compound  space group  system  method  calculated largest energy gap near the Fermi level [eV]  calculated electronic gap between occupied and empty levels [eV]  lab value
ordered BeS0.5Se0.5  P-4m2  point defect As_{S}, 6.25% As substitution  GAM  2.220  0.249  -
Sc2In3GaN6  C2/m  neutral point defect Vac_{N} (next to 4 In and 2 Sc), 36-atom supercell  LDA  0.224  0.000  -
β-Mg2SiO4  -  point defect B_{Si}, sublattice concentration 1/4  r2SCAN-L  4.611  0.395  undoped Mg2SiO4 (forsterite, olivine, Pnma): band gap 8.8 eV (approximate)
Ag2InBSe4  I-4  -  DD-RSH-CAM  1.753  1.753  -